First-principles data

Li2AuCl in R-3m | DFT (r2SCAN) | calculated band gap E_g: 0.87 eV
Al3FeO6 in R3 | r2SCAN+U | calculated band gap E_g: 2.71 eV
MgO6Si2Zn in C2/c | DD-r2SCANH with spin-orbit coupling | calculated band gap E_g: 8.06 eV
Li3NaSe4Ti in P-43m | HSEsol | calculated band gap E_g: 3.16 eV
Fe3VZr2 in P6_3/mmc | DFT (r2SCAN) | calculated band gap E_g: 0.00 eV
elpasolite Cs2F6KV | hybrid DFT (HSE06) | calculated band gap E_g: 3.52 eV
Mn2CuAu3Al2 in Pn-3m | DFT-PBE | calculated band gap E_g: 0.00 eV
TlBiFeO3Cl in P4/nmm | r2SCAN+U+rVV10 | calculated band gap E_g: 1.71 eV
K4Na5O9Rh2 in P-1 | DFT (r2SCAN) | calculated band gap E_g: 1.05 eV
BeCO3 in Pma2 | hybrid DFT (HSE06) | calculated band gap E_g: 7.87 eV
Br2Na in C2/m | DFT (r2SCAN) | calculated band gap E_g: 2.30 eV
GaKLa2S5 in I4/mcm | r2SCAN+rVV10 | calculated band gap E_g: 1.42 eV
Cl2CrK in C2/m | hybrid DFT (HSE06) | calculated band gap E_g: 3.08 eV
Cs4SnO4 in C2/c | DFT-PBE | calculated band gap E_g: 2.34 eV
ammonium fluoride-III | r2SCAN+rVV10 | calculated band gap E_g: 7.45 eV
ZnVP2O7 in P21/c | r2SCAN+U | calculated band gap E_g: 2.36 eV